* Si(001) surface with an additional 1 Br, 1 P and 1 Si atoms (configuration 819220): DFT (r2SCAN) total energy change from the initial state -0.40 eV